Computed values

| crystal | case | functional | remark | base-10 logarithm of the uptake rate on Ru(0001) relative to Si3N4 at 150 °C | base-10 logarithm of the uptake rate on Ru(0001) relative to Si3N4 at 250 °C | base-10 logarithm of the uptake rate on Ru(0001) relative to Si3N4 at 350 °C |
|---|---|---|---|---|---|---|
| bare Ru(0001) versus amorphous Si3N4 with surface densities of 4.3 nm⁻² NH2 and 4.3 nm⁻² NH | initial uptake of bis(ethylcyclopentadienyl)ruthenium after the inhibitor (dimethylamino)trimethylsilane (100 Pa; a full layer wherever it stays), precursor at 10 Pa | transition-state theory on rev-vdW-DF2//r2SCAN+rVV10 (no better than guessing on published processes) | this method missed its lab check on sticking probabilities; first steps on ideal surfaces, not a film's selectivity; one patch of a glass that a learned potential made; the slab has a lower form; this approach missed its lab check on selectivity; uptake on Ru(0001) is rough; uptake on Si3N4 is rough | 17.4 | 14.0 | 11.6 |